Relaxed structures from a DFT study of Be on Ga's site at the threading edge (a-type) dislocation in GaN (P63mc)

They can include metastable forms and reference structures, such as a clean host or a free molecule. Learned potentials proposed many of the starting structures, and made any amorphous part.

The defect in the dipole's cell (BeGa339N340, charge +1), relaxed in r2SCAN:
680
Lattice="27.1054 0 -0.0001 1.511 27.6512 -0.0001 0 0 10.3674" pbc="T T T"
Ga 17.975 9.805 -0.001
Ga 19.526 12.543 0.003
Ga 22.581 12.561 0
Ga 16.5 12.691 0.001
Ga 21.058 15.268 0.004
Ga 18.067 15.416 0.007
Ga 15.087 15.663 0.003
Ga 12.084 15.864 0
Be 22.417 17.936 0.022
Ga 19.731 18.053 0.047
Ga 16.768 18.407 0.014
Ga 25.243 18.467 0.006
Ga 13.717 18.603 0.004
Ga 1.237 18.679 -0.001
Ga 10.63 18.745 0
Ga 18.842 21.141 0.03
Ga 23.217 21.131 0.016
Ga 15.581 21.29 0.005
Ga 26.492 21.332 -0.001
Ga 12.345 21.446 -0.001
Ga 21.038 23.71 0.021
Ga 17.525 23.906 0.012
Ga 24.543 23.914 0.011
Ga 14.143 24.078 0.002
Ga 27.947 24.1 0
Ga 19.346 26.498 0.002
Ga 22.721 26.498 0.001
Ga 15.939 26.664 0.001
Ga 26.139 26.663 0.001
Ga 12.552 26.837 -0.001
N 22.475 18.084 1.749
N 22.734 7.026 1.95
N 25.955 7.141 1.95
N 2.092 7.36 1.947
N 9.892 7.414 1.949
N 5.21 7.797 1.946
N 6.779 7.808 1.947
N 17.976 9.813 1.944
N 21.077 9.773 1.942
N 24.17 9.854 1.94
N 14.906 9.956 1.945
N 11.878 10.148 1.942
N 27.209 10.055 1.937
N 3.033 10.378 1.919
N 8.942 10.421 1.92
N 5.987 10.652 1.895
N 19.525 12.555 1.937
N 22.572 12.573 1.933
N 16.504 12.705 1.941
N 25.579 12.777 1.934
N 13.511 12.919 1.943
N 1.432 13.071 1.932
N 10.533 13.139 1.935
N 4.435 13.296 1.925
N 7.526 13.317 1.925
N 21.033 15.276 1.922
N 18.05 15.427 1.938
N 24.017 15.466 1.925
N 15.088 15.687 1.946
N 26.967 15.787 1.937
N 12.091 15.882 1.942
N 2.881 15.992 1.935
N 9.058 16.033 1.937
N 5.967 16.07 1.936
N 19.573 18.11 1.935
N 16.706 18.441 1.949
N 25.348 18.504 1.94
N 13.694 18.621 1.946
N 1.27 18.694 1.94
N 4.375 18.8 1.941
N 7.509 18.82 1.943
N 10.628 18.757 1.944
N 18.604 21.153 1.943
N 23.45 21.162 1.931
N 26.566 21.339 1.948
N 2.67 21.48 1.949
N 5.896 21.547 1.95
N 19.521 1.529 1.962
N 16.192 1.586 1.964
N 22.857 1.571 1.963
N 12.818 1.743 1.962
N 26.248 1.72 1.961
N 2.559 1.906 1.963
N 9.422 1.922 1.964
N 5.994 2.083 1.97
N 17.881 4.276 1.957
N 21.164 4.261 1.956
N 24.473 4.331 1.957
N 14.585 4.37 1.958
N 0.73 4.491 1.959
N 11.242 4.534 1.961
N 4.167 4.705 1.968
N 7.818 4.725 1.969
N 19.523 7.005 1.95
N 16.321 7.073 1.951
N 13.12 7.213 1.952
N 15.507 21.296 1.954
N 12.324 21.445 1.952
N 9.117 21.534 1.951
N 21.029 23.638 1.992
N 17.52 23.883 1.974
N 24.545 23.89 1.973
N 14.143 24.058 1.962
N 27.95 24.077 1.96
N 4.195 24.218 1.958
N 10.812 24.206 1.959
N 7.507 24.264 1.958
N 19.351 26.46 1.972
N 22.713 26.459 1.971
N 15.943 26.634 1.966
N 26.135 26.629 1.965
N 2.44 26.809 1.962
N 12.557 26.81 1.963
N 5.83 26.963 1.963
N 9.181 26.963 1.964
Ga 22.157 19.866 2.396
Ga 21.069 17.08 2.537
Ga 23.977 17.294 2.538
Ga 19.926 19.929 2.508
Ga 17.85 0.678 2.59
Ga 21.193 0.675 2.59
Ga 14.471 0.828 2.591
Ga 24.585 0.821 2.59
Ga 0.888 0.997 2.59
Ga 11.084 1.003 2.591
Ga 4.307 1.168 2.587
Ga 7.68 1.17 2.588
Ga 16.215 3.439 2.589
Ga 19.52 3.381 2.589
Ga 22.832 3.421 2.588
Ga 12.879 3.588 2.589
Ga 26.186 3.562 2.588
Ga 2.483 3.748 2.592
Ga 9.497 3.768 2.592
Ga 5.994 3.965 2.593
Ga 17.907 6.121 2.589
Ga 21.135 6.104 2.589
Ga 14.683 6.216 2.588
Ga 24.375 6.173 2.587
Ga 0.53 6.33 2.586
Ga 11.447 6.377 2.587
Ga 3.818 6.531 2.587
Ga 8.173 6.553 2.589
Ga 19.519 8.843 2.591
Ga 16.4 8.913 2.592
Ga 22.651 8.863 2.59
Ga 25.759 8.977 2.59
Ga 13.322 9.057 2.592
Ga 1.7 9.187 2.591
Ga 10.29 9.247 2.592
Ga 4.609 9.554 2.584
Ga 7.376 9.571 2.584
Ga 17.978 11.641 2.593
Ga 21.058 11.599 2.59
Ga 24.134 11.684 2.588
Ga 14.943 11.796 2.592
Ga 27.15 11.896 2.586
Ga 11.945 11.998 2.589
Ga 3.005 12.199 2.586
Ga 8.971 12.241 2.587
Ga 5.986 12.407 2.586
Ga 19.514 14.365 2.593
Ga 22.577 14.386 2.585
Ga 16.498 14.532 2.592
Ga 25.578 14.607 2.583
Ga 13.524 14.765 2.591
Ga 1.432 14.9 2.586
Ga 10.529 14.969 2.589
Ga 4.443 15.099 2.588
Ga 7.505 15.12 2.589
Ga 18.061 17.236 2.597
Ga 15.135 17.53 2.593
Ga 26.92 17.619 2.586
Ga 12.118 17.718 2.59
Ga 2.852 17.813 2.587
Ga 5.948 17.89 2.588
Ga 9.052 17.856 2.589
Ga 16.992 20.26 2.598
Ga 25.074 20.309 2.593
Ga 13.864 20.452 2.586
Ga 28.216 20.515 2.582
Ga 4.303 20.626 2.585
Ga 7.503 20.648 2.586
Ga 10.694 20.586 2.587
Ga 19.166 22.925 2.6
Ga 22.897 22.92 2.599
Ga 15.765 23.123 2.586
Ga 26.314 23.157 2.584
Ga 2.56 23.309 2.585
Ga 12.434 23.278 2.587
Ga 5.863 23.381 2.586
Ga 9.144 23.369 2.587
Ga 21.033 25.553 2.592
Ga 17.6 25.724 2.594
Ga 24.469 25.728 2.593
Ga 14.206 25.897 2.59
Ga 27.884 25.91 2.59
Ga 4.167 26.059 2.588
Ga 7.505 26.108 2.587
Ga 10.837 26.05 2.588
N 22.829 3.438 4.549
N 26.177 3.579 4.549
N 17.911 6.124 4.542
N 21.128 6.11 4.542
N 14.709 6.215 4.541
N 24.349 6.177 4.54
N 0.448 6.32 4.536
N 11.533 6.363 4.538
N 3.561 6.489 4.516
N 8.437 6.51 4.518
N 19.515 8.838 4.536
N 16.402 8.904 4.536
N 22.644 8.858 4.534
N 13.34 9.042 4.534
N 25.742 8.966 4.53
N 1.661 9.166 4.526
N 10.333 9.224 4.529
N 4.537 9.539 4.496
N 7.453 9.556 4.497
N 17.968 11.628 4.532
N 21.056 11.588 4.529
N 24.141 11.669 4.526
N 14.938 11.782 4.534
N 27.156 11.882 4.527
N 11.943 11.98 4.533
N 3.001 12.194 4.518
N 8.979 12.236 4.52
N 5.988 12.373 4.507
N 19.502 14.342 4.526
N 22.588 14.363 4.519
N 16.496 14.525 4.532
N 25.587 14.597 4.524
N 13.522 14.749 4.536
N 1.439 14.891 4.526
N 10.525 14.96 4.531
N 4.449 15.085 4.523
N 7.499 15.106 4.524
N 21.045 17.003 4.472
N 18.092 17.241 4.531
N 23.98 17.288 4.487
N 15.161 17.521 4.541
N 26.908 17.613 4.533
N 12.128 17.711 4.538
N 2.847 17.808 4.533
N 9.052 17.849 4.535
N 5.945 17.886 4.533
N 20.262 19.85 4.542
N 21.822 19.848 4.509
N 13.919 20.451 4.549
N 28.167 20.52 4.542
N 4.288 20.633 4.542
N 10.71 20.589 4.544
N 7.503 20.654 4.542
N 2.55 23.327 4.55
N 5.861 23.397 4.548
N 9.147 23.383 4.549
N 17.846 0.695 4.558
N 21.195 0.695 4.558
N 14.472 0.846 4.555
N 24.582 0.845 4.554
N 0.885 1.025 4.554
N 11.086 1.024 4.555
N 4.312 1.2 4.559
N 7.676 1.2 4.559
N 19.519 3.394 4.55
N 16.217 3.452 4.55
N 12.888 3.6 4.55
N 2.47 3.762 4.556
N 9.512 3.778 4.557
N 5.995 4.024 4.569
N 17.158 20.254 4.563
N 24.917 20.307 4.556
N 19.215 22.932 4.573
N 22.85 22.943 4.572
N 15.791 23.129 4.557
N 26.29 23.17 4.553
N 12.445 23.29 4.552
N 21.032 25.576 4.569
N 17.608 25.735 4.562
N 24.462 25.746 4.561
N 14.211 25.915 4.556
N 27.879 25.935 4.554
N 4.168 26.086 4.554
N 7.505 26.129 4.553
N 10.835 26.073 4.555
Ga 4.883 7.714 5.08
Ga 7.109 7.73 5.082
Ga 22.417 18.104 5.145
Ga 16.188 1.613 5.181
Ga 19.521 1.554 5.181
Ga 22.861 1.602 5.181
Ga 12.819 1.768 5.181
Ga 26.248 1.75 5.18
Ga 2.555 1.932 5.18
Ga 9.425 1.945 5.18
Ga 5.995 2.119 5.177
Ga 17.881 4.291 5.179
Ga 21.163 4.278 5.179
Ga 14.59 4.385 5.177
Ga 24.467 4.351 5.176
Ga 0.711 4.506 5.174
Ga 11.261 4.544 5.174
Ga 4.121 4.734 5.18
Ga 7.865 4.752 5.181
Ga 19.522 7.009 5.179
Ga 22.721 7.031 5.177
Ga 16.332 7.073 5.178
Ga 25.912 7.143 5.175
Ga 13.165 7.21 5.175
Ga 1.945 7.351 5.174
Ga 10.041 7.401 5.175
Ga 17.973 9.801 5.183
Ga 21.075 9.765 5.181
Ga 24.167 9.845 5.18
Ga 14.909 9.942 5.182
Ga 27.194 10.045 5.179
Ga 11.894 10.132 5.181
Ga 3.011 10.376 5.173
Ga 8.967 10.417 5.175
Ga 5.989 10.575 5.162
Ga 19.521 12.532 5.184
Ga 22.581 12.555 5.18
Ga 16.497 12.688 5.183
Ga 25.587 12.764 5.178
Ga 13.501 12.897 5.182
Ga 1.442 13.058 5.177
Ga 10.526 13.125 5.18
Ga 4.449 13.267 5.177
Ga 7.513 13.287 5.178
Ga 21.042 15.248 5.177
Ga 18.056 15.408 5.182
Ga 24.016 15.466 5.167
Ga 15.082 15.663 5.185
Ga 26.975 15.767 5.179
Ga 12.082 15.864 5.184
Ga 2.891 15.974 5.181
Ga 9.046 16.015 5.182
Ga 5.966 16.056 5.18
Ga 19.665 18.083 5.151
Ga 16.743 18.415 5.19
Ga 25.313 18.469 5.177
Ga 13.708 18.605 5.186
Ga 1.26 18.682 5.183
Ga 10.627 18.746 5.184
Ga 4.371 18.794 5.182
Ga 7.505 18.814 5.182
Ga 18.884 21.106 5.173
Ga 23.177 21.111 5.164
Ga 15.583 21.292 5.172
Ga 26.494 21.336 5.167
Ga 12.344 21.447 5.181
Ga 2.649 21.487 5.178
Ga 9.119 21.539 5.181
Ga 5.89 21.555 5.18
Ga 21.037 23.706 5.189
Ga 17.531 23.896 5.188
Ga 24.539 23.908 5.187
Ga 14.144 24.078 5.183
Ga 27.946 24.1 5.181
Ga 4.196 24.24 5.18
Ga 10.808 24.225 5.181
Ga 7.506 24.281 5.18
Ga 19.346 26.496 5.184
Ga 22.721 26.497 5.183
Ga 15.941 26.661 5.184
Ga 26.138 26.662 5.184
Ga 2.442 26.84 5.182
Ga 12.553 26.838 5.182
Ga 5.834 26.99 5.18
Ga 9.175 26.989 5.18
N 19.521 1.528 7.146
N 16.192 1.585 7.147
N 22.857 1.57 7.146
N 12.82 1.741 7.146
N 26.247 1.719 7.145
N 2.559 1.905 7.147
N 9.423 1.921 7.148
N 17.881 4.275 7.141
N 21.164 4.26 7.14
N 24.473 4.331 7.14
N 14.585 4.369 7.142
N 0.73 4.49 7.143
N 11.242 4.533 7.144
N 19.523 7.005 7.134
N 22.734 7.025 7.133
N 16.322 7.072 7.135
N 25.955 7.141 7.133
N 13.12 7.213 7.136
N 2.091 7.361 7.131
N 9.892 7.414 7.133
N 5.21 7.797 7.13
N 6.779 7.808 7.131
N 17.977 9.812 7.128
N 21.077 9.771 7.125
N 24.17 9.854 7.123
N 14.907 9.957 7.129
N 11.878 10.149 7.126
N 27.208 10.057 7.122
N 3.033 10.379 7.102
N 8.942 10.421 7.104
N 5.987 10.653 7.079
N 19.527 12.551 7.119
N 22.573 12.569 7.113
N 16.507 12.707 7.125
N 25.575 12.78 7.118
N 13.513 12.921 7.127
N 1.43 13.072 7.116
N 10.534 13.14 7.119
N 4.434 13.297 7.108
N 7.526 13.317 7.109
N 21.039 15.276 7.103
N 18.06 15.424 7.117
N 24.007 15.478 7.105
N 15.096 15.69 7.13
N 26.961 15.789 7.12
N 12.095 15.884 7.126
N 2.877 15.994 7.119
N 9.06 16.034 7.121
N 5.966 16.071 7.12
N 19.634 18.075 7.096
N 22.441 18.102 7.069
N 16.733 18.439 7.134
N 25.32 18.492 7.122
N 13.707 18.623 7.13
N 1.261 18.696 7.125
N 4.372 18.8 7.126
N 7.509 18.82 7.127
N 10.632 18.757 7.128
N 18.737 21.128 7.13
N 23.322 21.135 7.124
N 15.524 21.304 7.129
N 26.557 21.348 7.121
N 12.331 21.444 7.135
N 2.666 21.48 7.132
N 5.895 21.547 7.134
N 9.119 21.533 7.135
N 14.146 24.057 7.145
N 27.947 24.075 7.143
N 4.194 24.218 7.141
N 10.813 24.206 7.143
N 7.507 24.263 7.142
N 15.947 26.627 7.149
N 26.132 26.624 7.149
N 2.439 26.808 7.145
N 12.558 26.809 7.146
N 5.83 26.962 7.147
N 9.181 26.963 7.148
N 5.995 2.083 7.154
N 4.167 4.705 7.151
N 7.818 4.725 7.153
N 21.03 23.639 7.171
N 17.534 23.863 7.157
N 24.535 23.874 7.155
N 19.352 26.458 7.155
N 22.713 26.457 7.155
Ga 17.849 0.677 7.774
Ga 21.194 0.675 7.774
Ga 14.472 0.825 7.774
Ga 24.583 0.818 7.774
Ga 0.888 0.997 7.774
Ga 11.084 1.002 7.775
Ga 4.307 1.167 7.771
Ga 7.68 1.17 7.771
Ga 16.215 3.438 7.773
Ga 19.52 3.38 7.773
Ga 22.832 3.421 7.772
Ga 12.88 3.587 7.772
Ga 26.186 3.561 7.772
Ga 2.483 3.748 7.776
Ga 9.497 3.768 7.776
Ga 5.994 3.965 7.777
Ga 17.907 6.12 7.773
Ga 21.135 6.104 7.772
Ga 14.683 6.216 7.772
Ga 24.375 6.173 7.771
Ga 0.53 6.329 7.77
Ga 11.447 6.377 7.771
Ga 3.818 6.531 7.771
Ga 8.173 6.553 7.772
Ga 19.519 8.842 7.775
Ga 16.4 8.913 7.777
Ga 22.651 8.862 7.775
Ga 25.759 8.977 7.775
Ga 13.322 9.057 7.776
Ga 1.699 9.187 7.775
Ga 10.29 9.248 7.776
Ga 4.609 9.555 7.768
Ga 7.376 9.572 7.768
Ga 17.979 11.64 7.778
Ga 21.059 11.595 7.776
Ga 24.134 11.681 7.774
Ga 14.945 11.798 7.776
Ga 27.149 11.898 7.771
Ga 11.946 11.999 7.773
Ga 3.003 12.2 7.77
Ga 8.972 12.242 7.771
Ga 5.985 12.408 7.77
Ga 19.518 14.354 7.78
Ga 22.58 14.372 7.773
Ga 16.502 14.531 7.778
Ga 25.575 14.607 7.771
Ga 13.528 14.766 7.775
Ga 1.429 14.901 7.771
Ga 10.531 14.971 7.773
Ga 4.441 15.1 7.772
Ga 7.505 15.121 7.773
Ga 21.066 17.019 7.837
Ga 18.064 17.211 7.784
Ga 24.004 17.257 7.817
Ga 15.143 17.529 7.781
Ga 26.916 17.618 7.778
Ga 12.124 17.719 7.774
Ga 2.847 17.814 7.774
Ga 5.947 17.891 7.772
Ga 9.054 17.856 7.773
Ga 16.971 20.264 7.773
Ga 25.104 20.314 7.762
Ga 13.868 20.452 7.771
Ga 28.216 20.517 7.769
Ga 4.302 20.626 7.769
Ga 7.504 20.648 7.77
Ga 10.697 20.586 7.771
Ga 19.19 22.942 7.793
Ga 22.881 22.941 7.792
Ga 15.768 23.13 7.776
Ga 26.313 23.164 7.774
Ga 2.559 23.309 7.77
Ga 12.436 23.278 7.771
Ga 5.863 23.381 7.77
Ga 9.145 23.369 7.771
Ga 21.033 25.559 7.777
Ga 17.604 25.717 7.774
Ga 24.467 25.722 7.775
Ga 14.206 25.896 7.774
Ga 27.884 25.91 7.774
Ga 10.837 26.05 7.772
Ga 4.167 26.059 7.772
Ga 7.505 26.108 7.771
Ga 19.682 19.741 7.881
Ga 22.438 19.726 7.934
N 17.846 0.696 9.742
N 21.195 0.696 9.741
N 14.472 0.848 9.738
N 24.582 0.846 9.737
N 0.885 1.025 9.738
N 11.086 1.024 9.739
N 4.312 1.2 9.742
N 7.676 1.2 9.742
N 19.519 3.394 9.734
N 22.829 3.439 9.733
N 16.217 3.452 9.734
N 12.888 3.6 9.734
N 26.177 3.58 9.733
N 2.47 3.762 9.74
N 9.512 3.778 9.741
N 17.911 6.125 9.726
N 21.128 6.111 9.726
N 14.709 6.216 9.725
N 24.349 6.178 9.724
N 0.448 6.321 9.72
N 11.533 6.364 9.721
N 3.56 6.49 9.7
N 8.437 6.51 9.701
N 19.516 8.84 9.719
N 16.403 8.906 9.72
N 22.644 8.859 9.718
N 13.341 9.043 9.718
N 25.742 8.967 9.714
N 1.659 9.169 9.71
N 10.333 9.224 9.713
N 4.536 9.54 9.68
N 7.452 9.557 9.681
N 17.973 11.633 9.716
N 21.057 11.59 9.714
N 24.14 11.671 9.711
N 14.942 11.785 9.718
N 27.15 11.888 9.711
N 11.944 11.981 9.717
N 2.998 12.196 9.702
N 8.979 12.237 9.704
N 5.986 12.374 9.69
N 19.514 14.356 9.708
N 22.589 14.362 9.699
N 16.505 14.532 9.716
N 25.567 14.613 9.707
N 13.526 14.751 9.719
N 1.43 14.896 9.71
N 10.527 14.961 9.714
N 4.445 15.086 9.707
N 7.498 15.106 9.708
N 21.148 17.051 9.733
N 18.139 17.253 9.708
N 23.863 17.337 9.725
N 15.179 17.522 9.725
N 26.869 17.62 9.718
N 12.135 17.711 9.722
N 2.833 17.809 9.717
N 9.053 17.85 9.718
N 5.941 17.887 9.717
N 21.849 19.792 9.735
N 20.273 19.859 9.701
N 17.168 20.252 9.722
N 24.913 20.313 9.707
N 13.924 20.45 9.73
N 28.162 20.521 9.725
N 4.286 20.632 9.725
N 10.712 20.588 9.728
N 7.503 20.653 9.726
N 15.792 23.126 9.743
N 26.289 23.168 9.74
N 2.549 23.326 9.733
N 12.445 23.289 9.736
N 5.86 23.396 9.732
N 9.147 23.382 9.733
N 17.607 25.738 9.742
N 24.462 25.747 9.742
N 14.211 25.915 9.739
N 27.879 25.935 9.738
N 4.168 26.086 9.737
N 7.505 26.129 9.736
N 10.835 26.072 9.738
N 5.995 4.024 9.753
N 19.217 22.94 9.759
N 22.846 22.948 9.758
N 21.032 25.577 9.753
Ga 4.883 7.715 10.264
Ga 7.109 7.731 10.265
Ga 5.988 10.576 10.345
Ga 16.187 1.614 10.365
Ga 19.521 1.555 10.365
Ga 22.861 1.603 10.365
Ga 12.818 1.769 10.364
Ga 26.248 1.751 10.364
Ga 2.555 1.932 10.363
Ga 9.425 1.945 10.364
Ga 5.994 2.119 10.361
Ga 17.881 4.292 10.362
Ga 21.163 4.279 10.362
Ga 14.59 4.385 10.36
Ga 24.467 4.351 10.36
Ga 0.711 4.507 10.357
Ga 11.261 4.545 10.357
Ga 4.12 4.734 10.363
Ga 7.865 4.753 10.364
Ga 19.522 7.01 10.363
Ga 22.721 7.032 10.361
Ga 16.333 7.074 10.362
Ga 25.912 7.144 10.358
Ga 13.165 7.21 10.359
Ga 1.944 7.353 10.358
Ga 10.041 7.402 10.359
Ga 21.075 9.767 10.366
Ga 24.166 9.847 10.365
Ga 14.91 9.944 10.365
Ga 27.192 10.049 10.362
Ga 11.895 10.132 10.364
Ga 3.01 10.378 10.357
Ga 8.967 10.417 10.358
Ga 25.58 12.776 10.361
Ga 13.503 12.897 10.366
Ga 1.438 13.061 10.361
Ga 10.526 13.126 10.364
Ga 4.448 13.268 10.361
Ga 7.512 13.288 10.361
Ga 23.993 15.502 10.359
Ga 26.963 15.774 10.363
Ga 2.885 15.975 10.365
Ga 9.046 16.015 10.366
Ga 5.964 16.056 10.364
Ga 4.363 18.793 10.365
Ga 7.504 18.814 10.365
Ga 2.647 21.485 10.364
Ga 9.119 21.539 10.365
Ga 5.889 21.554 10.364
Ga 4.195 24.239 10.364
Ga 10.808 24.225 10.365
Ga 7.505 24.281 10.364
Ga 2.442 26.84 10.366
Ga 5.834 26.99 10.363
Ga 9.175 26.989 10.364
